Computed values

We ran DFT (LDA) on Ge2STeSe2 (Cm) and found that its me* is 0.47 m₀.

When MgCdSn₂O₆ (No. 6) is calculated with DFT (r2SCAN), the me* is 0.29 m₀.

When CuInSiTe₃Se (No. 1) is calculated with DFT (LDA) (remark: doubtful), the me* is 0.40 m₀.

We ran r2SCAN+rVV10 on As₂STeSe (No. 10) and found that its me* is 0.13 m₀.

We ran DFT (r2SCAN) on Au₆As₂O₆SeS (No. 146) (remark: doubtful) and found that its me* is 0.66 m₀.

When Mg6ZrO8 (Fm-3m) is calculated with r2SCAN+D3(BJ), the me* is 0.38 m₀.

When Mg₂LaCdP₃ (No. 194) is calculated with WC, the me* is 0.49 m₀.

When ordered Cs₂Te₀.₅Se₀.₅ (No. 123) is calculated with DFT (PBEsol), the me* is 0.32 m₀.